Compound; System; Functional; Remark; Result
transition state in the aqueous oxidation of the Si-H bond of Si-H at a corner of a ten-atom cage cut from silicon and capped with H, as on a (111) face (a cluster model of silicon) by H2SO5; "3 further explicit waters, etchant at 1 mol/L, its parts already together, one-step oxidation; at this point: Si-O forms, H-O forms, Si-H breaks, O-O breaks and H transfer"; ωB97M-V/SMD//B3LYP-D4; probably too high, as this functional overestimates saddles with a long O-O bond; "Wiberg index of the scissile Si–H bond to the leaving group 0.67; IAO atomic charge at the Si centre 0.05 e; IAO charge on the leaving H 0.01 e; WBI of the forming Si–O bond 0.10"
second intermediate in the aqueous cleavage of the Si-H bond of SiF3-H by water (helped by NH3); "3 further explicit waters, etchant at 1 mol/L, associative path; at this point: adduct"; ωB97M-V/SMD//B3LYP-D4; -; "Wiberg index of the scissile Si–H bond to the leaving group 0.79; IAO atomic charge at the Si centre 1.71 e; IAO charge on the leaving H -0.29 e"
fifth transition state in the aqueous cleavage of the Si-H bond of SiF3-H by HF2⁻ with NH4⁺; "3 further explicit waters, etchant at 1 mol/L, its parts already together, associative path; at this point: Si-H breaks and H transfer"; ωB97M-V/SMD//B3LYP-D4; -; "Wiberg index of the scissile Si–H bond to the leaving group 0.33; IAO atomic charge at the Si centre 1.95 e; IAO charge on the leaving H -0.23 e"
the second transition state in the aqueous cleavage of the Si-H bond of SiH(GeH3)(OH)-H (a cluster model of SiGe) by OH⁻; "3 further explicit waters, etchant at 1 mol/L, associative path; at this point: Si-H breaks"; ωB97M-V/SMD//B3LYP-D4; -; "Wiberg index of the scissile Si–H bond to the leaving group 0.18; IAO atomic charge at the Si centre 1.20 e; IAO charge on the leaving H -0.44 e"
first transition state in the aqueous cleavage of the Si-H bond of Si(SiH3)3-H (a cluster model of silicon) by F⁻; "2 further explicit waters, etchant at 1 mol/L, associative path; at this point: Si-F forms"; ωB97M-V/SMD//B3LYP-D4; -; "Wiberg index of the scissile Si–H bond to the leaving group 0.93; IAO atomic charge at the Si centre 0.23 e; IAO charge on the leaving H -0.13 e; WBI of the forming Si–F bond 0.16"
the first intermediate in the aqueous oxidation of the Si-H bond of SiH(OH)2-H by peracetic acid; "3 further explicit waters, etchant at 1 mol/L, multistep oxidation; at this point: adduct"; ωB97M-V/SMD//B3LYP-D4; -; "Wiberg index of the scissile Si–H bond to the leaving group 0.84; IAO atomic charge at the Si centre 1.34 e; IAO charge on the leaving H -0.22 e"
first transition state in the aqueous cleavage of the Si-H bond of Si(OH)3-H by water (helped by H3PO4); "3 further explicit waters, etchant at 1 mol/L, associative path; at this point: Si-O forms"; ωB97M-V/SMD//B3LYP-D4; -; "Wiberg index of the scissile Si–H bond to the leaving group 0.84; IAO atomic charge at the Si centre 1.65 e; IAO charge on the leaving H -0.21 e; WBI of the forming Si–O bond 0.21"
second intermediate in the aqueous oxidation of the Si-H bond of SiF3-H by peracetic acid with HF; "3 further explicit waters, etchant at 1 mol/L, its parts already together, multistep oxidation; at this point: adduct"; ωB97M-V/SMD//B3LYP-D4; -; "Wiberg index of the scissile Si–H bond to the leaving group 0.76; IAO atomic charge at the Si centre 1.74 e; IAO charge on the leaving H -0.30 e; bond order (Wiberg) of the new Si–O linkage 0.40"